First-principles data

* Al diffusion along the (21-31) twin boundary in hcp Ru: PBEsol (remark: the same calculation in r2SCAN missed its lab check) segregation energy from its most stable site in bulk Ru (negative if bound) -0.66 eV